First-principles data

[r2SCAN] CrMoFe2As4 (Pm): DOS within ~0.2 eV of E_F = 0.422 states/eV per atom, spin polarization near E_F = 9.57 %, maximum local spin moment = 2.861 Bohr magnetons
[SevenNet-l3i5 (machine-learned potential)] rhombohedral Ga1 Hg1 Sb1 Se1 (No. 160): formation enthalpy = -0.24 eV atom⁻¹